Computed values

When an Al atom (bonded to 4 O at 1.69 to 1.81 Å; 1.0 Å into the amorphous SiO2 from the SiO2/Al2O3 interface nearest the channel's lower face) in a stack of Al2O3/SiO2 on Si(001) is calculated with hybrid DFT (HSE06) (remark: one small model of the interface), the IAO-derived net atomic charge q(Al) in the ground state is 1.38 e.
We ran hybrid DFT (HSE06) on an Al atom (bonded to 1 H at 1.62 Å and 4 O at 1.74 to 1.94 Å; bonded to the added H; 1.2 Å into the amorphous Al2O3 from the interface) at interstitial H (charge -1; 0.5 Å into the amorphous Al2O3 from the interface) in a stack of all-amorphous Al2O3-on-SiO2 stack (remark: one small model of the interface; includes a wider rearrangement of the stack) and found that its IAO-derived net atomic charge q(Al) in the ground state is 1.18 e.
When an Al atom (bonded to 4 As at 2.46 Å; 6.4 Å into the AlAs from the interface) in a stack of fully strained AlAs on (001) GaAs is calculated with hybrid DFT (HSE06) (remark: one small model of the interface), the IAO-derived net atomic charge q(Al) in the ground state is 0.33 e.
We ran hybrid DFT (HSE06) on an Al atom (bonded to 4 O at 1.86 to 2.05 Å; 1.7 Å from the defect's centre; 4.1 Å into the amorphous Al2O3 from the interface at the Ga face (0001) of GaN) at an O vacancy (charge 0; 3.6 Å into the amorphous Al2O3 from the interface at the Ga face (0001) of GaN) in a stack of Al2O3 on (0001) GaN (remark: one small model of the interface; the glass has partly ordered) and found that its IAO-derived net atomic charge q(Al) in the ground state is 0.86 e.
We ran hybrid DFT (HSE06) on an Al atom (bonded to 4 O at 1.82 to 2.05 Å; 1.8 Å from the defect's centre; 0.1 Å into the amorphous Al2O3 from the interface) at an O vacancy (charge 0; 0.6 Å into the amorphous ZrO2 from the interface) in a stack of amorphous ZrO2 on amorphous Al2O3 (remark: one small model of the interface) and found that its IAO-derived net atomic charge q(Al) in the ground state is 0.95 e.
When an Al atom (bonded to 4 O at 1.67 to 1.83 Å; 1.6 Å into the amorphous Al2O3 from the interface) in a stack of Al2O3 on (001) silicon is calculated with hybrid DFT (HSE06) (remark: one small model of the interface), the IAO-derived net atomic charge q(Al) in the ground state is 1.36 e.
When an Al atom (bonded to 3 O at 1.82 to 1.98 Å and 2 N at 1.82 to 2.10 Å; 0.5 Å into the amorphous Si3N4 from the interface) in a stack of all-amorphous Al2O3-on-Si3N4 stack is calculated with hybrid DFT (HSE06) (remark: one small model of the interface), the IAO-derived net atomic charge q(Al) in the ground state is 1.24 e.
When an Al atom (bonded to 5 O at 1.80 to 1.93 Å; 0.8 Å into the amorphous Al2O3 from the interface) in a stack of o-phase Hf0.5Zr0.5O2(100) on an amorphous Al2O3 layer is calculated with hybrid DFT (HSE06) (remark: one small model of the interface; the alloy is an ordered stand-in), the IAO-derived net atomic charge q(Al) in the ground state is 1.26 e.
When an Al atom (bonded to 4 O at 1.69 to 1.90 Å; 6.0 Å into the amorphous Al2O3 from the interface) in a stack of Al2O3 on In0.5Ga0.5As(110) is calculated with hybrid DFT (HSE06) (remark: one small model of the interface; the alloy is an ordered stand-in), the IAO-derived net atomic charge q(Al) in the ground state is 1.34 e.
We ran hybrid DFT (HSE06) on an Al atom (bonded to 4 O at 1.71 to 1.81 Å; 2.5 Å from the defect's centre; 4.2 Å into the amorphous Al2O3 from the interface at the N face (000-1) of Al0.25Ga0.75N) at an O vacancy (charge +1; spin moment 1 μB; 3.2 Å into the amorphous Al2O3 from the interface at the N face (000-1) of Al0.25Ga0.75N) in a stack of Al2O3 on Al0.25Ga0.75N(0001) (remark: one small model of the interface; the glass has partly ordered) and found that its IAO-derived net atomic charge q(Al) in the ground state is 1.32 e.
When an Al atom (bonded to 5 O at 1.79 to 1.98 Å; 0.8 Å into the amorphous Al2O3 from the interface) in a stack of amorphous Al2O3 on amorphous In3GaZn2O8 is calculated with hybrid DFT (HSE06) (remark: one small model of the interface), the IAO-derived net atomic charge q(Al) in the ground state is 1.27 e.
We ran hybrid DFT (HSE06) on an Al atom (bonded to 4 O at 1.77 to 1.89 Å; 1.5 Å into the amorphous Al2O3 from the interface at the C face (000-1) of 4H-SiC) in a stack of Al2O3 on 4H-SiC(0001) (remark: one small model of the interface) and found that its IAO-derived net atomic charge q(Al) in the ground state is 1.36 e.
We ran hybrid DFT (HSE06) on an Al atom (bonded to 5 O at 1.74 to 1.97 Å; 2.8 Å into the amorphous Al2O3 from the interface) in a stack of Al2O3/GaSb(001) stack (Ga-terminated substrate) (remark: one small model of the interface) and found that its IAO-derived net atomic charge q(Al) in the ground state is 1.28 e.
We ran hybrid DFT (HSE06) on an Al atom (bonded to 4 O at 1.73 to 1.85 Å; 2.0 Å from the defect's centre; 1.4 Å into the amorphous Al2O3 from the interface) at an O vacancy (charge +2; 0.5 Å into the amorphous Al2O3 from the interface) in a stack of amorphous HfO2 on amorphous Al2O3 (remark: one small model of the interface; includes a wider rearrangement of the stack) and found that its IAO-derived net atomic charge q(Al) in the ground state is 1.32 e.
We ran hybrid DFT (HSE06) on an Al atom (bonded to 3 O at 1.73 to 1.75 Å and 1 N at 1.91 Å; bonded to the added N; 3.8 Å into the amorphous Al2O3 from the interface) at an O vacancy with added N (charge +2; spin moment 1 μB; 2.5 Å into the amorphous Al2O3 from the interface) in a stack of amorphous Al2O3 on amorphous InGaZnO4 (remark: one small model of the interface; includes a wider rearrangement of the stack; atoms move off their sites) and found that its IAO-derived net atomic charge q(Al) in the ground state is 1.32 e.
We ran hybrid DFT (HSE06) on an Al atom (bonded to 1 H at 1.77 Å and 4 N at 1.92 to 2.00 Å; bonded to the added H; 4.2 Å into the Al0.25Ga0.75N from the interface at the Ga face (0001) of GaN) at interstitial H (charge -1; 4.8 Å into the Al0.25Ga0.75N from the interface at the Ga face (0001) of GaN) in a stack of fully strained Al0.25Ga0.75N on (0001) GaN (remark: one small model of the interface; the alloy is an ordered stand-in) and found that its IAO-derived net atomic charge q(Al) in the ground state is 1.03 e.
We ran hybrid DFT (HSE06) on an Al atom (bonded to 5 O at 1.86 to 1.96 Å; 4.5 Å into the amorphous Al2O3 from the interface) in a stack of Al2O3/InP(001) stack (In-terminated substrate) (remark: one small model of the interface) and found that its IAO-derived net atomic charge q(Al) in the ground state is 1.33 e.
We ran HSE06 on HSE06+D3(BJ) geometries on an Al atom (bonded to 5 O at 1.69 to 2.02 Å; 2.4 Å into the amorphous Al2O3 from the interface) in a stack of amorphous Al2O3 on monolayer WSe2 (remark: one small model of the interface) and found that its IAO-derived net atomic charge q(Al) in the ground state is 1.28 e.
We ran hybrid DFT (HSE06) on an Al atom (bonded to 5 O at 1.80 to 2.18 Å; 6.0 Å into the amorphous Al2O3 from the interface) in a stack of Al2O3 on (001) germanium (remark: one small model of the interface) and found that its IAO-derived net atomic charge q(Al) in the ground state is 1.34 e.
When an Al atom (bonded to 4 As at 2.45 Å; 6.4 Å into the Al0.25Ga0.75As from the interface) in a stack of fully strained Al0.25Ga0.75As on (001) GaAs is calculated with hybrid DFT (HSE06) (remark: one small model of the interface; the alloy is an ordered stand-in), the IAO-derived net atomic charge q(Al) in the ground state is 0.31 e.
We ran hybrid DFT (HSE06) on an Al atom (bonded to 5 O at 1.80 to 1.86 Å; 4.7 Å into the amorphous Al2O3 from the interface) in a stack of a-Al2O3-coated ZnO(11-20) (remark: one small model of the interface) and found that its IAO-derived net atomic charge q(Al) in the ground state is 1.32 e.
When an Al atom (bonded to 4 O at 1.73 to 1.83 Å; 1.0 Å into the amorphous Al2O3 from the interface) in a stack of amorphous Al2O3 layer on a bixbyite-structured In2O3(001) substrate is calculated with hybrid DFT (HSE06) (remark: one small model of the interface), the IAO-derived net atomic charge q(Al) in the ground state is 1.31 e.